PBEsol+D3 predicts that α-cristobalite SiO2 in P41212 has a conduction-band effective mass of 0.60 m₀. Measurements on SiO2 (amorphous) find an electron mass of 0.5 m_e (film, tunnelling effective mass, thermally grown thin oxide, Fowler-Nordheim tunnelling).
GGA-PBEsol gives MoFeGa in I4mm (remark: doubtful) a Debye temperature ΘD from the average sound velocity of 460.1 K.
PBEsol+D3(BJ) predicts that ZnGa2S2TeSe in #1 has a calculated bandgap of 1.4 eV.
LDA predicts that ZrTiV2Pd12 in #139 has an electronic DOS in a window of about ±0.4 eV centered on the Fermi energy of 0.747 states/eV per atom and a maximum site-projected spin moment of 1.270 μ_B.
DD-RSH-CAM predicts that C20H12N4S4 in #15 (at 2 GPa) has a calculated Eg (direct) of 2.349 eV.
r²SCAN predicts that Na4GaCl5 in #12 has a mean atomic volume of 23 Å³/atom.
MACE-MPA-0 (machine-learned potential) predicts that Rh2Co in #12 (under uniaxial strain of +1.5% in the [010] direction) has a mean atomic volume of 13 Å³/atom.
GGA-PBEsol gives Sc4NiPd2Zn in #166 a lowest optical phonon frequency at Γ (imaginary shown as negative) of 63.44 cm-1.